Q: What does r2SCAN+rVV10 with HSE06 band edges give for an iridium substitutional on molybdenum (Ir_Mo) in 3R-molybdenum disulfide (dopant-favourable growth limit, (Δμ_Ir, Δμ_Mo) = (-0.39, -1.77) eV with respect to the elements) (remark: not checked against measurements)?
A: The formation energy ΔEf with the Fermi level at the center of the bandgap is 2.99 eV.

Q: What does r2SCAN+rVV10 give for the reaction Si-C + HCl → Si-Cl + H-C of one molecule with one Si-C bond in SiOCN (amorphous, 11 at% H, model formula Si₄₀O₄₀N₁₈C₁₀H₁₄) (at one 1.98 Å bond picked for a low product, with the attacked Si bonded to 2 O, 1 N and 1 C, and the leaving C to 2 H and 2 Si at angles of 97°, 109° and 140° to the bond) (remark: barely checked against measurements; the glass is a bond-switching model; other bonds change too; probably about 0.2 eV too low, to judge by coupled cluster on molecules)?
A: The reaction barrier measured from the free molecule and the empty glass is 1.26 eV and the ETS − E(lowest state of the molecule beside the bond) is 1.83 eV.

Q: What does r2SCAN+rVV10 give for the reaction GeH4(g) + H* → GeH3* + H2(g) (exchange with a surface group; the molecule's H atom bonds to the surface group's H atom, and the rest of the molecule stays on the surface) at a surface Ga atom on H-terminated GaN(0001) (θ(H) = 3/4, in-plane cell area 1.05 nm²)?
A: The R(H-H) in the transition-state geometry, new bond is 1.04 angstrom, the R(Ge-H) in the transition-state geometry, bond broken is 1.82 angstrom, the R(Ga-H) in the transition-state geometry, bond broken is 1.70 angstrom and the lower bound on the imaginary mode frequency at the first-order saddle point is 605 cm^-1.

Q: What does hybrid DFT (HSE06) give for a complex of a tungsten substitutional on hafnium and a native oxygen interstitial (W_Hf–Oᵢ) in HfZrO₄ (HZO) in Pc (polar orthorhombic phase, Hf and Zr on alternating (001) planes, -2 charge state, spin S = 1, ≈C1 symmetry)?
A: The total spin population on the Hf atoms is 0.02 electrons, the total spin population on the O atoms is 0.40 electrons, the total spin population on the W atoms is 1.53 electrons and the total spin population on the Zr atoms is 0.04 electrons.

Q: What does HSE06 on r2SCAN geometries give for an O atom (bonded to 1 In, 1 Ga and 2 Zn; to 1 In, 1 Ga and 1 Zn without the defect; 3.91 Å from the defect) at an O vacancy holding two H (charge 0; as two H on metals; the missing O was bonded to 2 Ga and 1 Zn; nearest metals Ga at 1.7 Å, Zn at 2.6 Å, Ga at 2.6 Å, Ga at 3.1 Å and Ga at 3.1 Å) in amorphous In-Ga-Zn oxide (In:Ga:Zn = 1:2:1) (remark: such values missed their lab check; a learned potential made the glass; includes a lasting rearrangement of the glass)?
A: The C_Q(¹⁷O) is 4.57 MHz.

Q: What does HSE06 on r2SCAN geometries give for a Ga atom (bonded to 5 O; 3.52 Å from the defect) at an O vacancy (charge 0; the missing O was bonded to 1 In and 2 Ga; nearest metals Ga at 1.5 Å, In at 1.6 Å, Ga at 2.6 Å, Ga at 3.3 Å and In at 3.4 Å) in amorphous In-Ga-O with In:Ga = 1:1 (remark: such values missed their lab check; a learned potential made the glass)?
A: The nuclear quadrupole coupling constant C_Q of ⁷¹Ga is 21.9 MHz.

Task: estimate the r2SCAN ΔSCF on r2SCAN+rVV10 geometries result for an O atom (in a molecule with no bond to the surface; bonded to H and C; donating an H bond to O) of intact adsorbed 2,2,6,6-tetramethyl-3,5-heptanedione (enol) on trimethylsilylated α-cristobalite SiO₂(101) (2.4 OSiMe3/nm², 2.4 OH/nm²) (adsorbate coverage of 0.61 per nm²) (remark: not checked against measurements; one of several forms of this termination).
Answer: core-level O 1s binding-energy shift (relative to O bonded to H and C in gaseous Hthd) -0.01 eV, initial-state part of the O 1s shift (relative to O bonded to H and C in gaseous Hthd) 0.75 eV and final-state (screening) part of the O 1s shift (relative to O bonded to H and C in gaseous Hthd) -0.76 eV

Q: What does G0W0@ωB97X-D3(BJ)//ωB97X-D3(BJ) give for gaseous YCl2(NEtMe) (name: dichloro(ethylmethylamido)yttrium) (remark: not checked against measurements)?
A: The negative of the energy of occupied level 7 relative to vacuum, counted from the highest, degenerate levels grouped is 12.8 eV, the negative of the energy of occupied level 8 relative to vacuum, counted from the highest, degenerate levels grouped is 13.0 eV, the negative of the energy of occupied level 9 relative to vacuum, counted from the highest, degenerate levels grouped is 13.8 eV, the negative of the energy of occupied level 10 relative to vacuum, counted from the highest, degenerate levels grouped is 14.8 eV, the negative of the energy of occupied level 11 relative to vacuum, counted from the highest, degenerate levels grouped is 15.4 eV and the negative of the energy of occupied level 12 relative to vacuum, counted from the highest, degenerate levels grouped is 15.8 eV.

Task: estimate the TASK on r2SCAN+rVV10 geometries result for Ta-doped 2H-MoTe₂ (P63/mmc) with 4.17% of Mo sites substituted (5.4×10²⁰ cm⁻³) (ordered uncharged dopants in a bulk layered crystal, r2SCAN+rVV10-optimized lattice of the undoped material, spin-orbit effects ignored) (remark: the same calculation in HSE06 missed its lab check; the mass is rough, as the band is strongly mixed; the sampled k-points may miss some valleys).
Answer: m*_opt (holes) 1.29 m_e and bare plasma energy 0.759 eV

Q: What does hybrid DFT (HSE06) give for a strontium substitutional on aluminum (Sr_Al) in AlN (aluminum nitride) (defect charge +1, total spin 1, approximate point group Cs)?
A: The total spin population on the Al atoms is -0.01 electrons, the total spin population on the N atoms is 1.90 electrons and the total spin population on the Sr atoms is 0.11 electrons.

Task: estimate the DFT (PBEsol) result for the band of the O-H stretch of OH bonded to Al (one mode per cell) at the reacting site before the step O-H* + SiMe3(NMe2) → O-SiMe3* + HNMe2 on hydroxylated α-Al₂O₃(11̄02) surface with 4.1 terminal and 4.1 bridging OH groups per nm² (cell covering 1.2 square nanometres) (remark: not checked against measurements).
Answer: out-of-plane IR intensity per cell 16 km/mol

Q: What does harmonic transition-state theory on RPBE//rev-vdW-DF2 give for the reaction Ru(acac)3* → Ru(acac)2* + acac* on Al-terminated RuAl(100) precovered with 14.9 Al per nm² (1.61 nm² cell, acac: acetylacetonate) (remark: the layer is metastable; may be too fast, as any rise to the separated fragments isn't counted)?
A: The decadic logarithm of the forward rate coefficient in s⁻¹ at 200 °C is 12.3, the decadic logarithm of the forward rate coefficient in s⁻¹ at 300 °C is 12.5, the decadic logarithm of the forward rate coefficient in s⁻¹ at 400 °C is 12.6 and the log₁₀ of the surface reaction probability per collision from the gas phase at 300 °C is -2.4.

Q: What does DFT (r2SCAN) give for an O atom (bonded to 2 In and 1 Zn; 3.71 Å from the defect) at an O vacancy with one H 3.4 Å away (charge -1; as H on metal; the missing O was bonded to 4 Zn; the metals nearest to the vacant site are In at 1.8 Å, Zn at 1.9 Å, Zn at 1.9 Å, Zn at 2.7 Å and Zn at 3.1 Å) in amorphous In-Zn oxide (In:Zn = 1:3) (remark: not checked against measurements; a learned potential made the glass; it may ionize in a larger cell; metals trap two of the electrons, and in HSE06 such forms are almost never as stable as charge +1; without the cell's charged background, about 0.2 eV higher per unit of positive charge; with the core hole its sign may differ)?
A: The O 1s binding energy shift without final-state effects, relative to the O average in the defect-free film is -0.52 eV and the initial-state O 1s core-level binding energy shift relative to the same atom in the defect-free structure is -0.07 eV.

Q: What does hybrid DFT (HSE06) give for an N vacancy near the interface of amorphous Al2O3 on amorphous Si3N4 (3.1 Å into the amorphous Si3N4 from interface 2, at a site bonded to 3 Si) (remark: one site in one model)?
A: The integrated spin density in charge state +1 is 0.00 μ_B and the minimum Si–Si distance across the vacancy (q = +1) is 2.47 angstrom.

Q: What does rev-vdW-DF2 give for the reaction Ir(EtCp)(chd)* + O* → Ir(EtCp)* + cyclo[CH(O)CHCH2CH2CHCH]* on Ir(100) (chd: 1,3-cyclohexadiene) (remark: this method puts whole depositions too far uphill; an adsorbed state has a lower form, perhaps behind a barrier)?
A: The reaction energy with each species adsorbed separately is -3.79 eV.

Q: What does ωB97M-V/SMD//B3LYP-D4 give for the aqueous cleavage of the In-O bond of In(OH)2(H2O)-OSn(OH)3 (a cluster model of an oxide of In, Ga, Zn or Sn, such as IGZO or ITO) by HF (3 further explicit waters, etchant at 1 mol/L, a path on which the metal first binds the new group) (remark: this method missed its lab check; includes the metal's uptake of water; the metal may hold too few waters; forms with a further bridge, which can be much lower, were left out)?
A: The electronic energy of the first transition structure (In–F formation accompanied by 2 H transfers) measured from the reactants at infinite separation is -141.3 kJ/mol.

Q: What does hybrid DFT (HSE06) give for a rhenium substitutional on germanium (Re_Ge) in Ge₄SeS₃ in P1̄ (ordered alloy, Wyckoff position 2i with 2 S and 1 Se neighbors at an average distance of 2.48 Å)?
A: The shortest Re–S separation, defect charge +1 is 2.37 angstrom, the rhenium displacement from the lattice site in the +1 charge state is 0.83 angstrom, the shortest Re–S separation, defect charge 0 is 2.37 angstrom, the rhenium displacement from the lattice site in the 0 charge state is 0.90 angstrom, the shortest Re–S separation, defect charge -1 is 2.36 angstrom and the rhenium displacement from the lattice site in the -1 charge state is 0.89 angstrom.

Task: estimate the r2SCAN-D4/SMD//B3LYP-D4 result for Ge–N bond breaking by acid (H₃O⁺) hydrolysis at an oxidized germanium nitride surface in water (cluster model: GeF₃-NH₂) (3 additional explicit water molecules, 1 M etchant, associative mechanism) (remark: this method missed its lab check).
Answer: ΔG_TS4 relative to infinitely separated reactants (Ge-N broken, 2 H transferred), 25 °C 23.1 kJ/mol and product-complex free energy at 25 °C, referenced to the free reactants -73.4 kJ/mol

Q: What does detailed balance with unit sticking on optB88-vdW//rev-vdW-DF2 give for CH₃CH₂CCH adsorbed on the Co/Si-terminated CoSi₂(110) surface (remark: the same calculation in rev-vdW-DF2 missed its lab check on binding energies)?
A: The log10 k_des(200 °C) in s⁻¹ is -8.1, the log10 k_des(300 °C) in s⁻¹ is -3.4 and the log10 k_des(400 °C) in s⁻¹ is -0.2.

Q: What does LC-ωPBE + transition-state theory with a kT/h prefactor give for a Si dangling bond (backed by three Si, a model of the Pb1 centre) near the interface of SiO₂/Si(001) interface (model 2) (1.1 Å into the Si from interface 2, total charge 0, reaction: Si• + HF → Si-F + H) (remark: one path at one site in one model; the released atom ends up bonded, not free; an end point may not be fully relaxed; not checked against measurements)?
A: The log10 of the ZPE-corrected forward rate constant in s⁻¹ at 125 °C is -4.1 and the log10 of the ZPE-corrected forward rate constant in s⁻¹ at 400 °C is 3.1.

Task: estimate the binary-encounter-Bethe (BEB) theory on G0W0 levels//ωB97X-D3(BJ) result for gaseous SbCl2(OMe) (name: dichloro(methoxo)antimony) (remark: not checked against measurements).
Answer: Maxwellian electron-impact ionization rate coefficient at Te = 2 eV 3.1e-16 m³/s, Maxwellian electron-impact ionization rate coefficient at Te = 3 eV 3e-15 m³/s, Maxwellian electron-impact ionization rate coefficient at Te = 5 eV 2.1e-14 m³/s and Maxwellian electron-impact ionization rate coefficient at Te = 10 eV 1.1e-13 m³/s

Task: estimate the r2SCAN with half a core hole result for an O atom (of a hydroxyl; neighbours Zn at 2.02 Å (which has 4 O), Zn at 2.06 Å (5 O), Zn at 2.06 Å (4 O); H at 0.975 Å; 0.97 Å from the defect) at interstitial H (charge +1; as a hydroxyl; nearest metals Zn at 2.4 Å, Zn at 2.4 Å, Zn at 2.5 Å, Zn at 2.6 Å and Zn at 2.8 Å) in amorphous Ga-Zn-O with Ga:Zn = 1:5 (remark: such values missed their lab check; a learned potential made the glass; includes a lasting rearrangement of the glass).
Answer: shift in the O K-edge absorption threshold with respect to the same atom without the defect 1.62 eV and O K-edge XANES centroid shift (same atom, with defect minus without) 0.97 eV

Task: estimate the DFT (r2SCAN) result for Sb diffusion along the [11̄00] symmetric tilt boundary with a (112̄2) boundary plane in hcp Ru (remark: this method missed its lab check).
Answer: vacancy-mediated migration barrier of substitutional Sb on Ru sites along [11̄00], as an Sb–vacancy pair 2.16 eV and vacancy-mediated migration barrier of substitutional Sb on Ru sites along [112̄3̄], as an Sb–vacancy pair 1.80 eV

Task: estimate the DD-PBE0 on HSE06 geometries result for a manganese substitutional on silicon (Mn_Si) in Si₂N₂O (disilicon dinitride oxide) in Cmc2₁ (charge 0, spin 3/2, about C1 symmetry, nucleus: N with 2 Si at 1.73 Å and 1 Mn at 1.81 Å, 1.81 Å from the atom with the most spin).
Answer: a_iso(¹⁴N) -5.61 MHz, dipolar hyperfine coupling T of ¹⁴N (A∥ = A_iso + 2T) -1.96 MHz, ¹⁴N NQCC -2.08 MHz and atomic spin population (Voronoi partitioning) -0.059 electrons

Q: What does LAK on r2SCAN geometries give for an O atom (bonded to 3 Ga at 1.85 to 1.89 Å) (the higher in coupling of 2 such) in Ga₂O₃ in the amorphous phase (quenched sample no. 8, free of defects) (remark: such values missed their lab check; a learned potential made the glass)?
A: The C_Q(¹⁷O) is 5.93 MHz.

Task: estimate the DFT (r2SCAN) result for interstitial H in amorphous In-Sn oxide (In:Sn = 5:1) (mean over O sites bonded to 3 In + 1 Sn) (remark: a learned potential made the glass; not checked against measurements).
Answer: ΔE vs the average O site for the +1 charge state 0.21 eV

Task: estimate the RPBE ΔSCF on r2SCAN+rVV10 geometries result for a surface Ti atom (bonded to 7 Si, and to Br of the adsorbate; level with the adsorbate-free surface's top heavy atom) beside adsorbed atomic Br on bare (001) surface of C54-TiSi₂ (adsorbate coverage of 0.64 per nm²) (remark: its lab check passed, but had no case like this; the thin slab distorts; the surface is metastable, as it has a lower form; includes a rearrangement of the slab; its calibration, in a metal, may not carry over; a bond of the surface opens).
Answer: Ti 2p3/2 core-level binding energy relative to EF (calibrated against one experimental peak) 453.99 eV

Task: estimate the DFT (r2SCAN) result for F-43m GaP containing 7.7×10²⁰ cm⁻³ of C_P defects (3.12% of P sites) (periodically repeated neutral dopants, lattice constants fixed at the undoped r2SCAN values, no SOC) (remark: the same calculation in HSE06 missed its lab check).
Answer: rigid-band m*_opt of the dopant-free host at matched hole concentration 0.456 m_e and bare plasma energy for the same number of holes in the rigid bands of the undoped host 1.53 eV

Q: What does DFT (r2SCAN) give for S on As's site next to Sn on Ga's site in zinc-blende GaAs in F-43m (charge 0, atom: As with 3 Ga at 2.42 to 2.44 Å and 1 Sn at 2.68 Å, 2.7 Å from the defect)?
A: The QTAIM atomic charge of As in the ground state is -0.70 e and the Δq_Bader(As) relative to the pristine bulk is -0.03 e.

Q: What does r2SCAN+rVV10//rev-vdW-DF2 give for the reaction Rh(CH2CHCH2)* → Rh* + CH2CHCH2* on Al/Rh-terminated RhAl(110) precovered with 3.0 I per nm² (1.01 nm² of surface per periodic cell) (remark: this method puts whole depositions too far uphill)?
A: The reaction energy with each species adsorbed separately is 0.30 eV.

Q: What does hybrid DFT (HSE06) give for Sb on Ga's site in zinc-blende GaP in F-43m (charge -1, spin 1/2, about C3v symmetry, nucleus: Ga with 4 P at 2.36 Å, 8.34 Å from the atom with the most spin, mean of 3 alike)?
A: The atomic spin population (Voronoi partitioning) is 0.005 electrons, the atomic s spin population ρs (PAW sphere) is 0.002 electrons and the net p-electron spin within the atom's projector augmented-wave sphere is 0.003 electrons.

Q: What does DFT (r2SCAN) give for an O atom (bonded to 1 In, 1 Ga and 2 Zn; 3.14 Å from the defect) at an O vacancy (charge 0; the missing O was bonded to 3 In and 1 Zn; nearest metals In at 2.0 Å, Zn at 2.4 Å, In at 2.5 Å, In at 2.5 Å and In at 3.0 Å) in amorphous In-Ga-Zn oxide (In:Ga:Zn = 1:3:6) (remark: not checked against measurements; a learned potential made the glass; it may ionize in a larger cell; with the core hole its sign may differ)?
A: The O 1s binding energy shift without final-state effects, relative to the O average in the defect-free film is 0.17 eV and the initial-state O 1s core-level binding energy shift relative to the same atom in the defect-free structure is 0.13 eV.